{"compound": "Ca4Rh2CuZn", "space_group": "P-6m2, No. 187", "method": "r²SCAN+rVV10", "bulk modulus [GPa]": 32}
{"compound": "BaMo(PO4)2", "space_group": "P-1, No. 2", "method": "r²SCAN+U", "bulk modulus [GPa]": 66}
{"compound": "LaNiIrAs2", "space_group": "P4/nmm, No. 129", "method": "r2SCAN meta-GGA", "bulk modulus [GPa]": 139}
{"compound": "Mg4Ir2B3", "space_group": "C2/m, No. 12", "method": "r2SCAN meta-GGA", "bulk modulus [GPa]": 133}